According to r2SCAN+SOC, monoclinic La2Ru2CGe2 in C2/m has a density of states within about 0.4 eV of the Fermi energy of 0.478 states/eV per atom.
At the r2SCAN meta-GGA level, MnPdNi4 in P4mm shows a density of states within about 0.4 eV of the Fermi energy of 0.879 states/eV per atom, a spin polarization near E_F of -62.34 %, a modulus of rigidity (Hill average) of 72.99 GPa, a modulus of elasticity (Hill average) of 193.5 GPa, a second-order elastic constant C11 of 285.6 GPa and a second-order elastic constant C12 of 96.23 GPa.
According to GGA-PBEsol, Zn substituting for Al in Nb6PtAl in Pm-3 (1 in 4) has a density of states within about 0.4 eV of the Fermi energy of 1.141 states/eV per atom.
According to r2SCAN meta-GGA, orthorhombic IrNi3Ge2 in Pmc21 has a density of states within about 0.4 eV of the Fermi energy of 0.386 states/eV per atom.
At the MS0 level, Hg substituting for Ga (next to 1 Ga and 3 Ir) in Sc3IrGa3 in C2/m (1 in 18) shows a density of states within about 0.4 eV of the Fermi energy of 0.639 states/eV per atom.
According to GGA-PBEsol, the neutral aluminum vacancy (VAl) in tetragonal TiTaAl2 in P4/mmm (32-atom simulation cell) has a density of states within about 0.4 eV of the Fermi energy of 0.663 states/eV per atom.
According to GGA-PBEsol, tetragonal Ca2ScRh7P3 in I-4m2 has a density of states within about 0.4 eV of the Fermi energy of 0.616 states/eV per atom.
According to r2SCAN+D3(BJ)-ATM+SOC, neutral interstitial indium (In_i) in hexagonal Hf6PtIn2 in P-62m (27-atom simulation cell) has a density of states within about 0.4 eV of the Fermi energy of 0.760 states/eV per atom.
At the GGA-PBEsol level, C substituting for N in Ca3N in P63/mcm (1 in 6) shows a density of states within about 0.4 eV of the Fermi energy of 0.576 states/eV per atom.
At the GGA-PBEsol level, a neutral hafnium-on-iron antisite defect (HfFe) in cubic HfFeRhIn in F-43m (32-atom simulation cell) shows a density of states within about 0.4 eV of the Fermi energy of 0.555 states/eV per atom, a spin polarization near E_F of 16.86 %, a total magnetic moment per cell of 2.341 μB and a maximum local spin moment of 0.435 μB.
At the r2SCAN meta-GGA level, Sn8C4AsPSe2 in Imm2 shows a density of states within about 0.4 eV of the Fermi energy of 0.210 states/eV per atom and a ΔH_mix relative to Sn4C2AsSe (P-6m2) and Sn4C2PSe (P-6m2) of 1.379 meV/atom.
According to r2SCAN meta-GGA, LaY4Ag in P4/mmm has a density of states within about 0.4 eV of the Fermi energy of 1.405 states/eV per atom.